crystal, symmetry, case, functional, remark, formation energy [eV]
As2 Ga6 In1 Sb5, #160, "Sb_As× center (next to 1 Ga and 3 In), 42-atom simulation cell, with respect to the elemental phases", PET-MAD-S 1.6 (machine-learned potential), -, 0.54
Ir1 P1 Sr1, #198, "V_Ir× center, 24-atom simulation cell, with respect to the elemental phases", PET-MAD-S 1.6 (machine-learned potential), -, 1.82
Al2 In1 N6 Sc3, #156, "V_Al× center (site 2 of 2), 48-atom simulation cell, with respect to the elemental phases", SevenNet-l3i5 (machine-learned potential), -, 6.04
Bi4 Ge1 Te7, #164, "V_Bi× center (site 1 of 2), 36-atom simulation cell, with respect to the elemental phases", PET-OMat-S (machine-learned potential), doubtful: it includes the strain energy of another functional's geometry, 1.82
cubic barium zirconate, #221, "Hᵢ× center, 35-atom simulation cell, with respect to the elemental phases", GGA-PBEsol, -, 2.02
Sb4SeTe5, P1, "neutral Te vacancy (site 4 of 5), 30-atom cell, from the pure elements", PET-OMat-S+D3(BJ) (machine-learned potential), -, 1.46
Al2 In1 O6 Sc1, #146, "V_Al× center (site 2 of 2), 40-atom simulation cell, with respect to the elemental phases", DFT-LDA, doubtful: it includes the strain energy of another functional's geometry, 12.74
CuPt-ordered GaAs₀.₅Sb₀.₅, #160, "As_Ga× center (next to 1 As and 3 Sb), 28-atom simulation cell, with respect to the elemental phases", GGA-PBE, -, 1.49
magnesium oxide, #225, "V_Mg× center, 54-atom cell, Mg-rich growth conditions", GGA-PBEsol, -, 8.54
Ag3 Cu1 Ni2 Sn2, #38, "Ni_Cu× center, 32-atom simulation cell, with respect to the elemental phases", GGA-PBEsol, -, -0.11
Al5 Ga3 Se4 Te4, -, "Ga_Se× center (site 1 of 3) in a sheet, 32-atom simulation cell, with respect to the elemental phases", MACE-MPA-0 (machine-learned potential), -, 2.56
Al1 Ga2 Sb3, #156, "V_Ga× center (site 2 of 2), 24-atom simulation cell, with respect to the elemental phases", PET-OMat-S (machine-learned potential), -, 2.09
rock-salt yttrium bismuthide, -, "V_Bi× center, 32-atom cell, Y-rich growth conditions", GGA-PBEsol, -, 1.04
K2 Nb1 O6 Ta1, #38, "Oᵢ× center, 30-atom simulation cell, with respect to the elemental phases", GGA-PBEsol, -, 1.55
CdZnSeTe, Cm, "neutral Zn-on-Cd antisite (site 2 of 3), 24-atom cell, from the pure elements", GGA-PBEsol, -, -0.02
lanthanum oxide, #12, "Laᵢ× center, in-plane strain: -2.4% biaxial, plane: (101̄0), cell size: 30 atoms, μ_O at the O-rich limit", MACE-MPA-0 (machine-learned potential), -, 12.97
As3 Ga1 In2, #156, "As_Ga× center, 24-atom simulation cell, with respect to the elemental phases", GGA-PBEsol, doubtful, 1.52
4H-silicon carbide, -, "Cᵢ× center, 32-atom cell, C-rich growth conditions", LAK, doubtful: it includes the strain energy of another functional's geometry, 6.95
Al4 Cu1 Ir1, #97, "V_Ir× center, 24-atom simulation cell, with respect to the elemental phases", PET-OMat-S (machine-learned potential), -, 2.63
ordered Zr₀.₂₅Ti₀.₇₅O₂, #6, "V_O× center (site 8 of 8), 24-atom simulation cell, with respect to the elemental phases", GGA-PBEsol, -, 5.31
stannite-type copper cobalt tin sulfide, -, "V_Sn× center, 32-atom simulation cell, with respect to the elemental phases", GGA-PBEsol, -, 2.08
InGaAlAs3, P3m1, "neutral In-on-Al antisite, 24-atom cell, from the pure elements", PET-MAD-S 1.6 (machine-learned potential), -, 0.49
lithium orthosilicate, #2, "V_O× center (site 3 of 4), 54-atom simulation cell, with respect to the elemental phases", PBE+D3, doubtful: it includes the strain energy of another functional's geometry, 6.05
HfSnO4, Cm, "neutral Hf-on-Sn antisite (site 2 of 2), 36-atom cell, from the pure elements", SevenNet-0+D3(BJ) (machine-learned potential), -, -5.72
Al1 As1 Ga1 N1, #160, "Al_Ga× center, 28-atom simulation cell, with respect to the elemental phases", r²SCAN+rVV10, doubtful: it includes the strain energy of another functional's geometry, -0.73
Ge1 O6 Si2, #5, "Liᵢ× center, 36-atom simulation cell, with respect to the elemental phases", GGA-PBE, -, -0.08
C1 N1 Zr2, #123, "V_N× center, 32-atom simulation cell, with respect to the elemental phases", MACE-MPA-0 (machine-learned potential), -, 3.58
germanium nitride, #220, "Hᵢ× center, 28-atom cell, Ge-rich growth conditions", LAK, doubtful: it includes the strain energy of another functional's geometry, 2.07
ordered Cd₀.₇₅Hg₀.₂₅Se, #160, "Se_Hg× center, 32-atom simulation cell, with respect to the elemental phases", PBEsol+D3(BJ), doubtful: it includes the strain energy of another functional's geometry, 1.73
zirconium tetrachloride, #13, "V_Cl× center (2-fold site), 30-atom cell, Zr-rich growth conditions", SCAN, doubtful: it includes the strain energy of another functional's geometry, 1.37
Ge1 Mo1 Si7 W3, #25, "Ge_W× center (next to 1 Ge and 9 Si), 24-atom simulation cell, with respect to the elemental phases", GGA-PBEsol, -, 4.97
Li2Zn2PAs, R3m, "neutral As vacancy, under +1.2% of biaxial strain in the (0001) plane ({111} on the underlying cubic axes), 24-atom cell, from the pure elements", r²SCAN, doubtful: it includes the strain energy of another functional's geometry, 3.14